Crystal & Case & Functional & Remark & Result \\
\hline
gaseous AlH(OH2) & name: aquahydridoaluminium & PBE0-D3(BJ)//ωB97X-D3(BJ) & not checked against measurements; a structure keeps a stray imaginary mode & ionisation energy (vertical) 6.99 eV; adiabatic ionization energy 6.73 eV; EA (adiabatic, anion made up of loosely associated fragments) 0.37 eV \\
dissociative attachment of a free electron to MgBr2 (gas phase, products MgBr⁻ and Br) & - & r2SCAN-D4//ωB97X-D3(BJ) & not checked against measurements & thermochemical threshold Eth(0 K) 2.62 eV \\